compound; space group; case; theory; mean outward relaxation of the nearest neighbours around the defect [Å]; maximum host-atom displacement Δr_max [Å]
Pt6HfY; P4/mmm; neutral platinum vacancy defect (Vac_Pt) (next to 8 Pt and 4 Y), cell size N_atoms = 32; r2SCAN; -0.022; 0.092
Pt4Zr3Si4; Immm; neutral antisite silicon on the zirconium sublattice (Si_Zr) (13-fold site), cell size N_atoms = 33; r2SCAN; -0.020; 0.146
gallium sesquioxide (Ga2O3); Ia-3; neutral gallium vacancy defect (Vac_Ga) (site 1 of 2), cell size N_atoms = 40; r2SCAN; 0.126; 0.200
Ag9BS6; P1; neutral silver vacancy defect (Vac_Ag) (site 9 of 9), cell size N_atoms = 32; r2SCAN; -0.013; 2.621